Simulation summary

r²SCAN run on a-InGaZnO4 obtained at a quenching rate of 3 K ps⁻¹, O atom (bonded to 3 In; 2.97 Å from the defect) at an O vacancy holding one H (charge +1; as H on metal; the missing O was bonded to 3 In and 1 Zn; nearest metals Zn at 2.0 Å, In at 2.0 Å, In at 2.7 Å, In at 3.1 Å and Ga at 3.3 Å) (remark: such values missed their lab check; a learned potential made the glass) finished: quadrupole coupling C_Q of ¹⁷O = 3.76 MHz, field-gradient asymmetry η = 0.37